Computed values

[r2SCAN+rVV10] AgBi5Se8 (F-43m), 300 K: median free path (heat carriers) = 8.4 nm, median speed (heat carriers) = 0.99 km/s, median lifetime (heat carriers) = 8.4 ps
[r2SCAN meta-GGA] ZrIn3 (I4/mmm): resistivity at 300 K (a) = 14 μΩ cm, resistivity at 300 K (c) = 15 μΩ cm